Calculated properties

bare TiN(100), reaction MoCl5 → MoCl4* + Cl* at a full inhibitor layer of 1,2-ethanedithiol (bound by ethanedithiol → C2H5S2* + ½ H2; 3.4 per nm²), 1.78 nm² cell by rev-vdW-DF2//r2SCAN+rVV10 (remark: not checked against measurements; other bonds change too; the inhibitors move aside, over an unknown barrier; the reference layer relaxed to a lower form) -> ΔE, separated reactants → adsorbed products -2.30 eV
a-HfO2/O-MoH(C5H5)2* with 6.7 OH nm⁻², formed via O-H* + MoCp2H2 → O-MoH(C5H5)2* + H2, reaction MoH(C5H5)2* + H2 → MoH2(C5H5)2* + H* (with that H on an atom that held the fragment), lateral cell area: 1.19 nm² by ωB97M-V//r2SCAN+rVV10 (remark: not checked against measurements; a product has no bond to the surface, and might desorb; one patch of a glass that a learned potential made; other bonds change too) -> ΔE, separated reactants → adsorbed products -1.16 eV